DFT results

LDA gives a (100) slab of orthorhombic CoNi2Si6 [Immm, orthorhombic] (7.6 Å thick film) (remark: doubtful) a mean density of states in a window of roughly ±0.2 eV centred on EF of 0.250 states/eV per atom.
MACE-MPA-0 (machine-learned potential) predicts that a (100) slab of monoclinic In2N5Sc2Y [C2/m, monoclinic] (14.2 Å thick film) has a specific surface energy of 1.49 J/m2.
Stillinger-Weber (force field) gives rhombohedral Cd5SSe2Te2 [R3m, rhombohedral] an elastic constant C44 of 24.80 GPa, a Voigt-Reuss-Hill Poisson ratio ν_VRH of 0.273, a longitudinal acoustic velocity (polycrystalline average) of 3.835 km/s, an isotropic aggregate VS of 2.142 km/s and an elastic Debye temperature θD of 229.8 K.
AM05 predicts that a neutral W vacancy defect (Vac_W) in a sheet of SSeW (36-atom simulation cell) (remark: doubtful) has a conduction band minimum below the vacuum level of 5.34 eV.
PET-OMat-S (machine-learned potential) predicts that monoclinic ordered Ge1.5Si3.5C [Cm, monoclinic] has a cell volume per atom of 17.3 Å3/atom.
PBEsol predicts that monoclinic Bi2RuSr [C2/m, monoclinic] (remark: doubtful) has a mean density of states in a window of roughly ±0.4 eV centred on EF of 0.426 states/eV per atom.
PET-OMat-S (machine-learned potential) gives a (100) slab of orthorhombic ordered InSe0.5S0.5 [Pmn21, orthorhombic] (6.1 Å thick film) a specific surface energy of 0.49 J/m2.
PBEsol predicts that a (100) film of InBi (about 7 Å thick) has a mean density of states in a window of roughly ±0.2 eV centred on EF of 0.606 states/eV per atom.
PBE predicts that LaGeSi [I-4m2] has a wavenumber of the lowest-lying optical phonon at the Brillouin zone centre (negative if imaginary) of 86.57 1/cm.
LDA predicts that a neutral O vacancy defect (Vac_O) (site 2 of 2) in rhombohedral AlGaO3 [R32, rhombohedral] (40-site supercell, all Δμ = 0 relative to the elemental phases) (remark: doubtful: it includes the strain energy of another functional's geometry) has a defect formation enthalpy ΔHf of 6.98 eV.
PBE+D3(BJ) gives a two-dimensional (2D) nanosheet of 2H-S2V (1 ML) a net magnetization of 0.32 μ_B/atom.
r2SCAN gives monoclinic Cd5S2SeTe2 [Cm, monoclinic] a theoretical maximum gap around the Fermi energy of 0.447 eV and a theoretical gap between the highest occupied and lowest unoccupied levels of 0.447 eV.